Calculated properties

Formula; Case; Theory; TS distance between the H and O atoms that become bonded [Å]; TS distance between the Ni and O atoms that become bonded [Å]; TS bond length of the O–H bond that is cleaved [Å]; R(Ni-O) in the transition-state geometry, shorter of the two bonds broken [Å]; TS bond length of the longer of the two Ni–O bonds that are cleaved [Å]; Lower bound on ν‡ (imaginary mode, absolute value) [cm-1]
α-cristobalite SiO2(101) with 4.9 single silanols per nm²; "reaction O-Ni(acac)* + HCOOH → O-Ni(O2CH)* + Hacac (co-reactant's ligand exchange; following O-H* + Ni(acac)2 → O-Ni(acac)* + Hacac; the grafted Ni is bonded to one O and one OH of the surface), 1.63 nm² cell"; r2SCAN+rVV10; 0.99; 2.62; 1.77; 1.98; 2.11; 79